Calculated properties

Compound & Symmetry & Case & Theory & Remark & Result \\
\hline
La2RuPt3As4 & #115 & neutral vacant La site (Va_La), 30-atom supercell & r2SCAN+SOC & - & density of states N(E) averaged over approximately EF ± 0.4 eV 0.546 states/eV per atom \\
LaRuFeSi2 & #119 & - & PBEsol & - & elastic modulus C33 169.2 GPa; elastic modulus C44 79.09 GPa; polycrystalline Poisson's ratio ν (Hill average) 0.262; aggregate compressional wave velocity VP 5.720 km/s; polycrystalline transverse sound velocity 3.247 km/s; Debye characteristic temperature from elastic data 421.3 K \\
FrKScAgCl6 & F-43m & - & PBEsol & - & volume 27.2 Å^3/atom \\
Ge13Si3 & Cm & Mn substituting for Si (site 2 of 3), 1 in 12 & HISS & - & computed energy gap between occupied and unoccupied states 0.000 eV; M_tot per cell 3 Bohr magnetons; highest spin magnetic moment among all atomic sites 4.177 Bohr magnetons \\
Ca2VO3 & #12 & Ti at the vanadium position (Ti_V), 1 of 8 replaced & LDA & - & M_tot per cell 1 Bohr magnetons; highest spin magnetic moment among all atomic sites 2.710 Bohr magnetons \\
NaBeP (100) surface & #129 & slab thickness = 13.1 Å & PBEsol & - & computed smallest direct gap 1.353 eV \\
YCuPb & - & (10-10) film, about 8 Å thick, with Au for the outermost Cu & r2SCAN & - & work function φ 4.72 eV \\
inverse spinel cobalt orthotitanate & #74 & Ta at the Ti position (Ta_Ti), 1 of 4 replaced & HSE12s & not the ground state; doubtful & computed largest energy gap near the Fermi level 1.490 eV; computed energy gap between occupied and unoccupied states 0.935 eV; M_tot per cell 23 Bohr magnetons; highest spin magnetic moment among all atomic sites 2.751 Bohr magnetons \\